| Compound | Theory | Remark | Result |
|---|---|---|---|
| tetragonal SrO2 (001)/orthorhombic SrSnO3 (010) junction | r2SCAN+rVV10 with HSE06 band edges | - | valence band offset (SrO2 relative to SrSnO3) 0.598 eV; conduction band offset (SrO2 relative to SrSnO3) 1.73 eV |
| trigonal ZrS2 (0001)/cubic SrO (100) junction | r2SCAN+rVV10 with HSE06 band edges | - | valence band offset (ZrS2 relative to SrO) -0.272 eV; conduction band offset (ZrS2 relative to SrO) -3.38 eV |
| cubic Ge (110)/trigonal BaZnO2 (01-12) junction | r2SCAN+rVV10 with HSE06 band edges | - | valence band offset (Ge relative to BaZnO2) 3.14 eV; conduction band offset (Ge relative to BaZnO2) -0.173 eV |
| rhombohedral NaHoS2 (0001)/orthorhombic AgCuS (100) junction, fit 3 | r2SCAN+rVV10 with HSE06 band edges | 4f levels left out | valence band offset (NaHoS2 relative to AgCuS) -0.620 eV; conduction band offset (NaHoS2 relative to AgCuS) 1.36 eV |
| Pa-3 RuS2(100) on Pm-3m PbTiO3(100) | r2SCAN+rVV10 with HSE06 band edges | - | valence band offset (RuS2 relative to PbTiO3) -0.193 eV; conduction band offset (RuS2 relative to PbTiO3) -1.15 eV |
| orthorhombic K2Se3 (010)/kesterite Cu2ZnSnS4 (100) junction, fit 2 | r2SCAN+rVV10 with HSE06 band edges | - | valence band offset (K2Se3 relative to Cu2ZnSnS4) -0.665 eV; conduction band offset (K2Se3 relative to Cu2ZnSnS4) -0.511 eV |
| Pmn21 AgCu2PS4(110) on Fm-3m Mg2Si(111) | r2SCAN+rVV10 with HSE06 band edges | - | valence band offset (AgCu2PS4 relative to Mg2Si) -1.53 eV; conduction band offset (AgCu2PS4 relative to Mg2Si) 0.429 eV |
| orthorhombic BaZnF4 (010)/cubic BaSnO3 (110) junction | r2SCAN+rVV10 with HSE06 band edges | - | valence band offset (BaZnF4 relative to BaSnO3) -2.28 eV; conduction band offset (BaZnF4 relative to BaSnO3) 2.30 eV |